{"formula": "Si₂Se₃O", "sg": "C2", "xc": "r²SCAN", "mass density [g cm⁻³]": 3.590, "mean distance to the closest neighbouring atom [Å]": 1.958, "a-axis length [Å]": 10.00, "lattice constant b [Å]": 6.013, "unit-cell parameter c [Å]": 5.461, "conventional unit cell angle β [deg]": 119.5}
{"formula": "CoPdNi₂", "sg": "R3m", "case": "(0001) in-plane biaxial strain of +2.4%", "xc": "HSE06", "computed VBM–CBM gap [eV]": 0.00}
{"formula": "YBS₃", "sg": "C2/m", "xc": "HSE06", "lowest zone-center optical phonon frequency (negative if imaginary) [1/cm]": 104.2}
{"formula": "fcc Ca", "case": "+3% uniaxial strain parallel to [111]", "xc": "PBEsol", "bulk resistivity at room temperature [μΩ·cm]": 9.8, "measured": "unstrained Ca (Fm-3m): resistivity = 3.42 μΩ cm (under normal conditions)"}